When the reaction C3H9OSi* + H* → C3H10OSi at a full inhibitor layer of (diethylamino)trimethylsilane (bound by SiMe3(NEt2) + H* → SiC3H9* + C4H11N; 2.8 per nm²) on a-SiO$_{2}$ (4.1 OH/nm²) (simulation cell cross-section 1.45 nm²) is calculated with transition-state theory on rev-vdW-DF2//r2SCAN+rVV10 (remark: r2SCAN+rVV10 missed its lab check on layers' densities and losses; one patch of a glass that a learned potential made; the slab has a lower form; with estimated vibrations), the Arrhenius desorption energy E$_{des}$ of the gaseous product, T = 250 °C is 0.51 eV and the log10 k$_{des}$ (k$_{des}$ in s⁻¹) for the gaseous product at 250 °C is 12.6.
We ran transition-state theory on ωB97M-V//r2SCAN+rVV10 on the reaction N-H* + SiH3Me → N-SiH2Me* + H2 (SiH3Me = methylsilane) on amorphous Si3N4 with 4.3 NH2 and 4.3 NH per nm² (1.16 nm² cell, gas at 10 Pa) (remark: not checked against measurements; its edge-sharing tetrahedra may be unusually reactive; one patch of a glass that a learned potential made; the slab has a lower form) and found that its Arrhenius desorption energy E$_{des}$ of the gaseous product, T = 250 °C is 0.01 eV and its log10 k$_{des}$ (k$_{des}$ in s⁻¹) for the gaseous product at 250 °C is 12.5.
We ran transition-state theory on HSE06-D3(BJ)//r2SCAN+rVV10 on the reaction Mo(NMe2)3* + H2 → MoH(NMe2)2* + HNMe2 on O-Mo(NMe2)3* on amorphous Al$_{2}$O$_{3}$ (7.2 OH nm⁻²) formed from Mo(NMe2)4 and O-H* by HNMe2 elimination (in-plane cell area 1.11 nm², pressure of the gas 10 Pa) (remark: not checked against measurements; one patch of a glass that a learned potential made; the path was followed in a higher electronic state; the precursor's own reaction is doubtful; the slab has a lower form) and found that its Arrhenius desorption energy E$_{des}$ of the gaseous product, T = 250 °C is 1.31 eV and its log10 k$_{des}$ (k$_{des}$ in s⁻¹) for the gaseous product at 250 °C is 5.8.
When the reaction OH* + AcOH → OAc* + H2O (AcOH = acetic acid) on a-HfO$_{2}$ (6.7 OH/nm²) (in-plane cell area 1.19 nm², pressure of the gas 10 Pa) is calculated with transition-state theory on HSE06-D3(BJ)//r2SCAN+rVV10 (remark: not checked against measurements; one patch of a glass that a learned potential made; with estimated vibrations), the Arrhenius desorption energy E$_{des}$ of the gaseous product, T = 250 °C is 0.42 eV and the log10 k$_{des}$ (k$_{des}$ in s⁻¹) for the gaseous product at 250 °C is 11.9.